According to RPBE on r2SCAN geometries, Os diffusing by the vacancy mechanism in tetragonal TiAl<sub>3</sub> (space group I4/mmm) (starting from Os_Al + V_Al, lowest-energy pair with Os moved to the Ti site) (remark: the same calculation in r2SCAN missed its lab check) has a diffusion activation energy at constant vacancy concentration of 0.97 eV.
At the PBEsol on r2SCAN geometries level, Co diffusing by the vacancy mechanism in tetragonal CuAl<sub>2</sub> (space group I4/mcm) (starting from Co_Al + V_Al, lowest-energy pair with Co moved to the Cu site) (remark: the same calculation in r2SCAN missed its lab check) shows a diffusion activation energy at constant vacancy concentration of 0.72 eV.